Calculated properties

- Sc6Ge2PTe3 (space group C2/m, no. 12), (010) facet, thickness t = 17.7 Å: HISS average DOS within approximately ±0.2 eV of the Fermi level 0.251 states/eV per atom
- Mg2Sc6C (space group Fm-3m, no. 225), neutral interstitial nitrogen, 36-atom supercell: LDA (remark: doubtful: the average over energy may be far from the value at the Fermi level itself, and can even change the other way) average DOS within approximately ±0.4 eV of the Fermi level 1.163 states/eV per atom